Simulation summary

crystal	case	theory	remark	core-level F 1s binding-energy shift (relative to F bonded to H in gaseous HF) [eV]
amorphous Al2O3 with 7.2 OH per nm²	F atom (bonded to Al of the surface) of reacted HF (split into F (on Al) and H (on O)), coverage 0.90 per nm²	HSE06 ΔSCF on r2SCAN+rVV10 geometries	not checked against measurements; one small patch, and a learned potential made the glass; the surface is metastable, as it has a lower form; other products may be lower	-4.45